First-principles data

Calculations on wurtzite GaP (P63mc) (+2% biaxial strain in the (0001) plane) with GFN1-xTB (tight binding) yield an energy relative to the unstrained cell of 8.374 meV/atom and a mean in-plane stress, positive in tension of 2.877 GPa. With EAM (force field), we obtain for Fe3Co3Pd2Ni4 (Cm) (+3.6% uniaxial strain along [100]) an energy relative to the unstrained cell of 6.405 meV/atom and a uniaxial stress, positive in tension of 4.863 GPa. Calculations on CsRbBi2F8 (P2/m) (under biaxial strain of -0.5% in the (010) plane) with CHGNet 0.3.0 (machine-learned potential) yield an energy relative to the unstrained cell of 0.172 meV/atom and a mean in-plane stress, positive in tension of -0.286 GPa. Calculations on ordered PbS0.5Te0.5 (C2/m) (under uniaxial strain of +1.5% in the [001] direction) with PET-OMat-S (machine-learned potential) yield an energy relative to the unstrained cell of 0.954 meV/atom and a uniaxial stress, positive in tension of 0.651 GPa. With MS2, we obtain for an atomically thin sheet of InSbTe3 (under an in-plane biaxial strain of +0.8%) an energy relative to the unstrained cell of 0.666 meV/atom and a mean in-plane stress, positive in tension of 0.608 N/m. Calculations on layered perovskite Sr2MoO4 (biaxially strained by +1.6% in the (100) plane, cell otherwise fixed) with DFT-PBEsol (remark: doubtful) yield an energy relative to the unstrained cell of 7.583 meV/atom. Calculations on Cd4SSeTe2 (P3m1) (under biaxial strain of -0.75% in the (0001) plane) with DFT-r2SCAN yield an energy relative to the unstrained cell of 1.003 meV/atom and a mean in-plane stress, positive in tension of -0.578 GPa. With DFT-r2SCAN, we obtain for ordered In0.2Ga0.8Sb (R3m) (under biaxial strain of +2% in the (0001) plane) an energy relative to the unstrained cell of 7.767 meV/atom and a mean in-plane stress, positive in tension of 2.064 GPa. With MACE-MPA-0 (machine-learned potential), we obtain for Mn2Cu3 (C2/m) (+1% biaxial strain in the (001) plane) an energy relative to the unstrained cell of 1.027 meV/atom and a mean in-plane stress, positive in tension of 1.216 GPa. Calculations on ordered NiSi0.25Ge0.75 (Pm) (under biaxial strain of -2% in the (001) plane) with DFT-PBE (remark: doubtful) yield an energy relative to the unstrained cell of 8.893 meV/atom. With DFT (LDA), we obtain for Se2S (C2) (under biaxial strain of -3% in the (001) plane) an energy relative to the unstrained cell of 5.901 meV/atom and a mean in-plane stress, positive in tension of -1.364 GPa. With PET-OMAD-S (machine-learned potential), we obtain for ordered SnS1.25Se0.75 (R3m) (-2.25% [1-100] uniaxial strain, lateral dimensions fixed) an energy relative to the unstrained cell of 3.121 meV/atom and a uniaxial stress, positive in tension of -1.888 GPa. Calculations on Cd2Hg2Se3Te (Pm) (+6.75% [100]/[001] shear strain) with MACE-MPA-0 (machine-learned potential) yield an energy relative to the unstrained cell of 5.275 meV/atom and a shear stress of 0.773 GPa. With r²SCAN+D3(BJ), we obtain for CsAuSe (Cmcm) (+3.6% uniaxial strain along [100]) an energy relative to the unstrained cell of 5.011 meV/atom and a uniaxial stress, positive in tension of 1.227 GPa. Calculations on TiMoCN (P3m1) (under biaxial strain of -3.6% in the (10-10) plane) with PET-OMAD-S (machine-learned potential) yield an energy relative to the unstrained cell of 54.71 meV/atom and a mean in-plane stress, positive in tension of -25.77 GPa. With PET-MAD-S 1.6 (machine-learned potential), we obtain for CsScCl4 (P42/nmc) (+2% biaxial strain in the (001) plane, other dimensions held) an energy relative to the unstrained cell of 1.662 meV/atom and a mean in-plane stress, positive in tension of 0.318 GPa.